Computed values

Bi6MoO12 (space group R-3), interstitial Mg
functional: the study of a defect (r2SCAN, against HSE06's band edges, with one trapped carrier's self-interaction removed)
defect's formation energy in mid-gap, under the growth that favours it: 0.03 eV
interstitial's formation energy in mid-gap, from its element: -3.77 eV

Ir$_{5}$Cr (space group Cmmm)
functional: r2SCAN
net moment: 0.18 μB per atom